Nb$_{12}$SeS$_3$ [Fm-3] / SevenNet-l3i5 (machine-learned potential) / θ$_D$^el: 333.6 K
Mn3Co2 [C2/c] / PBEsol / θ$_D$^el: 650.4 K
double perovskite La$_2$CoPtO$_6$ / r²SCAN / θ$_D$^el: 354.2 K
TaPt2Si3 [Pmc21] / PBEsol / θ$_D$^el: 381.1 K
NbRu$_3$Ni$_2$Al$_4$ [Amm2] / PBEsol / θ$_D$^el: 496.2 K
ZnSiAsP [I212121] / PBEsol / θ$_D$^el: 420.4 K
FrCsH$_2$O$_2$ [Cm] / r²SCAN / θ$_D$^el: 168.8 K
BeHgS2 [I-42d] / PBEsol / θ$_D$^el: 297.6 K
SrCaHgAs$_2$ [Cmc2$_1$] / PBEsol / θ$_D$^el: 243.5 K
SrAuP [Immm] / PBEsol / θ$_D$^el: 265.4 K
PtSTe [Cm] / rVV10 / θ$_D$^el: 204.1 K
HfUN$_2$ [P4/mmm] / MACE-MPA-0 (machine-learned potential) / θ$_D$^el: 370.7 K